Computed values

| Formula | Symmetry | System | experiment | Theory | Remark | Result |
|---|---|---|---|---|---|---|
| Ir3Ru3W2 | P-6m2, #187 | Ta_W center (site 1 of 2), 1 out of 6 | - | DFT (PBEsol) | - | electronic density of states near the Fermi level (within about 0.4 eV) 0.650 states/eV per atom |
| Ti2Ca2S5O | Fmm2, #42 | - | - | HSE06 hybrid DFT | - | crystal density 3.158 g/cm3; average distance from each atom to its closest neighbor 2.316 Å; cell length a 8.302 Å; b lattice parameter 9.714 Å; c-axis length 9.184 Å; mean interatomic distance between oxygen and its 2 nearest neighbouring atoms 1.910 Å |
| Bi2Na2KRb3 | P3m1, #156 | Te_Bi center (site 1 of 2), 1 out of 8 | - | DFT-LDA | doubtful | total magnetic moment per cell 0.000 Bohr magnetons; maximum local spin moment 0.000 Bohr magnetons |
| Co7Ti4Ge6 | Im-3m, #229 | Nb_Ti center, 1 out of 8 | - | PET-MAD-S 1.6 (machine-learned potential) | - | substitutional energy 0.8 eV |
| CaCo2SiGe | I4mm | Sn substituting for Si, 1 in 5 | - | optB86b-vdW | - | electronic density of states near the Fermi level (within about 0.4 eV) 0.567 states/eV per atom |
| Pd8Mo | I4/mmm, #139 | (110) face, thickness t = 5.8 Å | - | DFT (PBEsol) | - | electronic density of states near the Fermi level (within about 0.2 eV) 0.863 states/eV per atom |
| ThPt2B2C | I4/mmm | - | band gap = 0 eV (LuNi2B2C type, a metal, no gap) | HSE06 hybrid DFT | - | theoretical VBM–CBM gap 0.0 eV |
| GaNi2Sc2Si | C2/m, #12 | - | - | r2SCAN meta-GGA | - | crystal density 5.827 g/cm3; average distance from each atom to its closest neighbor 2.582 Å; mean interatomic distance between gallium and its 6 nearest neighbouring atoms 2.501 Å; mean interatomic distance between silicon and its 6 nearest neighbouring atoms 2.479 Å |
| V2NbTa3C6 | P3m1, #156 | W_V center (site 2 of 2), 1 out of 8 | - | r2SCAN meta-GGA | - | substitutional energy 1.1 eV |
| SnPt2Se6 | P-31m | sheet, 2 layers | - | HSE06+D3 | - | cleaving energy 0.2 J/m^2 |
| Ti2WMoTe8 | P-6m2 | neutral Ti vacancy, 48-atom cell | - | rVV10 | - | electronic density of states near the Fermi level (within about 0.4 eV) 0.392 states/eV per atom |
| Mo5W6Nb | Immm, #71 | (001) face, thickness t = 20.1 Å | - | r2SCAN meta-GGA | doubtful | electronic density of states near the Fermi level (within about 0.2 eV) 0.574 states/eV per atom |
| UCs2Br6 | Fm-3m, #225 | - | - | DFT (PBEsol) | - | average volume per atom 37 Å^3/atom |
| Pt2AgB | P21/m | - | - | r2SCAN meta-GGA | - | cell length a 2.886 Å; b lattice parameter 5.597 Å; c-axis length 7.009 Å; crystal density 15.25 g/cm3; average distance from each atom to its closest neighbor 2.333 Å; β angle of the conventional unit cell 101.8 ° |
| α-ZrI2 | - | freestanding sheet, 4 ML | - | HSE06+D3 | - | average distance from each atom to its closest neighbor 2.914 Å; thickness between the outermost atoms 27.06 Å; average spacing between adjacent layers 7.564 Å |
| Ti4VC2N3 | R3m | As substituting for N (site 3 of 3), 1 in 12 | - | r2SCAN meta-GGA | - | substitutional energy 4.3 eV |
| SnCdPbTe3 | Imm2, #44 | (100) face, thickness t = 6.6 Å | - | r2SCAN meta-GGA | doubtful | electronic density of states near the Fermi level (within about 0.2 eV) 0.280 states/eV per atom |
| AgPd8 | C2/m, #12 | - | - | MS-B86bl | - | electronic density of states near the Fermi level (within about 0.4 eV) 1.550 states/eV per atom |
| Pd3Ti2 | Cmcm, #63 | (100) face, thickness t = 7.0 Å | - | DFT (PBEsol) | - | electronic density of states near the Fermi level (within about 0.2 eV) 1.300 states/eV per atom |
| Zn2AgBa | R-3m, #166 | neutral N_i center, 32-atom simulation cell | - | WC | - | electronic density of states near the Fermi level (within about 0.4 eV) 0.534 states/eV per atom |
| AgTaCl6 | R-3 | - | - | r2SCAN meta-GGA | - | cell length a 6.306 Å; c-axis length 17.38 Å |
| ZnInScSe3 | Cmcm, #63 | - | - | r2SCAN meta-GGA | - | average volume per atom 25 Å^3/atom |
| Al4In2N3P3 | Cm, #8 | Se_P center (next to 2 Al and 2 In), 16.7% Se substitution | - | HISS | - | electronic density of states near the Fermi level (within about 0.4 eV) 0.119 states/eV per atom |
| Ti3TaIn2C2 | P3m1 | - | - | DFT (PBEsol) | - | formation energy -0.7 eV per atom |